DFT results

Crystal & System & Method & Remark & Result \\
\hline
aqueous cleavage of the Si-H bond of Si(OSiH3)(SiH3)(OH)-H (a cluster model of silicon with oxygen) by HF & 1 M etchant, 3 more waters treated explicitly, associative channel & DLPNO-CCSD(T)/CBS//B3LYP-D4 plus ωB97M-V/SMD solvation & this method missed its lab check & Δ‡G at 25 °C (greatest increase from the reactants or any preceding local minimum) 79.4 kJ/mol; log10 of the per-bond transition state theory rate in s⁻¹ at 25 °C in 1 M etchant -1.1 \\
a-InGaZnO₄ cooled at a rate of 270 × 10¹² K/s & O atom (bonded to 3 In; 3.90 Å from the defect) at interstitial H (charge -1; as H on metal; nearest metals In at 1.8 Å, In at 2.8 Å, Zn at 3.1 Å, Ga at 3.1 Å and Zn at 3.3 Å) & r2SCAN & such values missed their lab check; a learned potential made the glass; usually not the lowest form at this charge & oxygen-17 quadrupolar coupling C_Q 3.78 MHz; asymmetry ηQ of the quadrupole coupling tensor 0.36 \\
amorphous SiO2 with 4.1 OH per nm² & RuO4 adsorbed on a full inhibitor layer of 2,2,6,6-tetramethyl-3,5-heptanedione (enol) (bound by Hthd + OH* → C11H19O2* + H2O; 1.4 per nm²), less one molecule per cell,, 1.45 nm² cell & optB88-vdW//r2SCAN+rVV10 & not checked against measurements; one patch of a glass that a learned potential made; the slab has a lower form & E_ads of the molecule (negative = bound) -0.65 eV \\
homoepitaxial Ru cluster of 4 atoms on Ru(0001) & unreacted with the surface & RPBE & the same calculation in r2SCAN+rVV10 missed its lab check; a larger cell may hold a lower, longer shape & energy of the heaped or upright form less the flat-lying form 1.29 eV \\